When an O atom (neighbours Zn at 2.07 Å (which has 4 O), In at 2.16 Å (4 O), In at 2.21 Å (6 O), In at 2.24 Å (6 O); 3.97 Å from the defect) at an O vacancy holding one H (charge 0; as H on metal; the missing O was bonded to 3 In and 1 Zn; nearest metals In at 1.8 Å, Zn at 2.1 Å, In at 2.2 Å, In at 2.4 Å and Ga at 3.3 Å) in amorphous In-Ga-Zn-O (In:Ga:Zn = 2:1:1) is calculated with LAK on r²SCAN geometries (remark: not checked against measurements; a learned potential made the glass; it may ionize in a larger cell; this form is never the stable one in HSE06), the isotropic ¹⁷O hyperfine coupling is -30.5 MHz, the principal ¹⁷O hyperfine value (smallest in size) is -24.0 MHz, the principal ¹⁷O hyperfine value (middle in size) is -24.0 MHz and the principal ¹⁷O hyperfine value (largest in size) is -43.5 MHz. We ran RPBE on Al self-interstitial diffusion along the Σ3 (111)[1-10] symmetric tilt GB in CsCl-type RuAl (remark: not checked against measurements; the defect's lowest form includes an antisite, and might come apart) and found that its migration barrier (along [1-10]) is 1.61 eV and its migration barrier (along [11-2]) is 1.61 eV. When (diisopropylamino)silane adsorbed on bare (110) face of tungsten (simulation cell cross-section 1.13 nm²) is calculated with rev-vdW-DF2//r²SCAN+rVV10 (remark: this method missed its lab check on desorption), the molecular adsorption energy (negative if bound) is -3.17 eV. We ran PBEsol on r²SCAN+rVV10 geometries on Bi in place of Pb at the head-to-tail 90° domain wall on (101) in tetragonal PbTiO3 (charge +1, defect at (0, 0, 0) of the non-polar parent's cell, one defect per 89 Å² of wall) (remark: not checked against measurements; the periodic cell distorts the wall's potential step; uncorrected for its images' field, which can attract the wall; a lower bound) and found that its highest overall climb for the wall to pass the defect (easier direction) is 0.258 eV and its highest overall climb for the wall to pass the defect (harder direction) is 0.328 eV. When interstitial Si in 4H-SiC (P63mc) (in its lowest form at each charge) is calculated with r2SCAN (remark: not checked against measurements), the lowest principal value of the elastic dipole (positive if it expands the crystal) (charge -2, Fermi level at the valence band top) is 16.8 eV, the middle principal value of the elastic dipole (positive if it expands the crystal) (charge -2, Fermi level at the valence band top) is 27.7 eV and the highest principal value of the elastic dipole (positive if it expands the crystal) (charge -2, Fermi level at the valence band top) is 46.1 eV. When the reaction CH3CH2CH2* → CH3CHCH2* + H* on Co(0001) is calculated with RPBE//rev-vdW-DF2, the activation barrier from the adsorbed reactant is 0.25 eV. We ran rev-vdW-DF2 on the reaction COOH* → CO* + OH* on Ru(0001) and found that its C-O distance in the transition state (breaking bond) is 1.69 Å, its magnitude of the transition state's imaginary frequency (rigid slab) is 287 cm-1, its net Bader charge on the adsorbate in the transition state is -0.49 e and its zero-point correction to the forward barrier is -0.08 eV. When gaseous TaCl2(NH2) (name: amidodichlorotantalum) is calculated with binary-encounter-Bethe (BEB) theory on Hartree-Fock orbitals with an ωB97M-V threshold (remark: not checked against measurements; Hartree-Fock's electronic state may differ from DFT's; a ground state's spin is unsure; spin-contaminated), the total electron-impact ionization cross section at 8 eV is 0.116 Å², the total electron-impact ionization cross section at 10 eV is 0.628 Å², the total electron-impact ionization cross section at 12 eV is 1.12 Å², the total electron-impact ionization cross section at 15 eV is 2.66 Å², the total electron-impact ionization cross section at 20 eV is 5.91 Å² and the total electron-impact ionization cross section at 30 eV is 9.99 Å². We ran r²SCAN+rVV10 on the reaction Al(CO)* + 3 F* → Al vacancy + AlF3(CO)(g) at a top Al atom (originally bonded to 3 F and 3 O) on fluorinated α-Al2O3(0001), with 10.2 F per nm² (in a rebuilt form of the surface, 1.37 nm² cell) (remark: not checked against measurements; the starting site has a lower form; the surface has many rebuilt forms, and lower ones may exist) and found that its desorption energy of the etch product is 4.89 eV. When the reaction [C2H3O2]* + MoCl5 → Cl* + [C2H3O2]MoCl4* at a full inhibitor layer of acetic acid (bound by AcOH + OH* → C2H3O2* + H2O; 3.8 per nm²), less one molecule per cell, on native-oxide model for ruthenium consisting of a disordered RuO2 layer on Ru(0001) with 3.8 OH per square nanometre (simulation cell cross-section 1.57 nm²) is calculated with r²SCAN+rVV10 (remark: not checked against measurements; one patch of a glass that a learned potential made; other bonds change too; the reference layer relaxed to a lower form), the reaction energy (from the separated reactants to the adsorbed products) is -2.46 eV. We ran r²SCAN+rVV10 on the reaction [C2H2N3]* + HfCp(NMe2)3 → NMe2* + [C2H2N3]Hf(C5H5)(NMe2)2* (HfCp(NMe2)3 = (cyclopentadienyl)tris(dimethylamido)hafnium) at a full inhibitor layer of 1,2,4-triazole (bound by triazole → C2H2N3* + ½ H2; 5.4 per nm²) on bare (111) face of copper (simulation cell cross-section 1.48 nm²) (remark: not checked against measurements; a structure isn't fully relaxed; from a constrained structure, not a true saddle) and found that its transition-state energy (relative to the separated reactants) is 1.86 eV and its activation barrier (from the adsorbed state) is 3.18 eV. When a Si atom (bonded to 1 H at 1.46 Å, 2 O at 1.63 to 1.67 Å and 1 C at 1.91 Å; bonded to the added H; 1.2 Å into the amorphous SiO2 from the interface at the C face (000-1) of 4H-SiC) at interstitial H (charge -1; 1.7 Å into the amorphous SiO2 from the interface at the C face (000-1) of 4H-SiC) in a stack of SiO2 on the polar faces of 4H-SiC is calculated with r²SCAN ΔSCF on HSE06 geometries (remark: atoms' shifts narrowly missed their lab check; one small model of the interface; atoms move off their sites; the frozen core made Si's shifts 12% too large in test molecules), the core-level Si 2p binding-energy shift (relative to the same atom without the defect) is -1.53 eV. When an m-HfO2 (001) slab in vacuum (P21/c, 6 cation layers) (with 1 adsorbed HF per face in a 26 Å² surface unit cell) is calculated with one-shot HSE06 on r²SCAN+rVV10 orbitals and geometries (remark: this method missed its lab check; sensitive to the arrangement of H; the k-mesh can miss a band edge), the ionisation energy (from the bulk band edge, mean of both faces) is 8.61 eV. When the reaction Si-O + H2O → Si-OH + H-O of one molecule with one Si-O bond in SiOCN glass (H atomic fraction 11%, model stoichiometry Si40O40N18C10H14) (for one 1.68 Å Si–O bond selected for low transition-state energy, attacked Si coordinated by 2 O and 2 C, leaving O by 2 Si, Si–O–Si angle 133°) is calculated with PBE0-D3(BJ) on r²SCAN+rVV10 geometries (remark: not checked against measurements; the glass is a bond-switching model), the energy of the molecule beside the bond before it reacts (relative to the free gas and the empty glass) is -0.23 eV. When the complex of substitutional Cu_Al with off-centre F_Al in aluminium (Fm-3m) (cell with 108 lattice sites, actual separation 4.51 Å, nominal site separation 4.88 Å, 1 bridging host atom, F 3-fold coordinated to Al) is calculated with r2SCAN, the shortest F-Al distance is 1.93 Å and the displacement of F off the lattice site is 1.56 Å. When CHCHCHCC* dissociation to CCHCHCC* + H* at the (111) surface of molybdenum is calculated with harmonic transition-state theory on r²SCAN+rVV10//rev-vdW-DF2 (remark: the same calculation in rev-vdW-DF2 missed its lab check on barriers), the log10 of the forward rate constant in s⁻¹ (200 °C) is 7.2, the log10 of the forward rate constant in s⁻¹ (300 °C) is 8.3, the log10 of the forward rate constant in s⁻¹ (400 °C) is 9.1 and the log10 of the backward rate constant in s⁻¹ (300 °C, per site at unit coverages) is 6.9.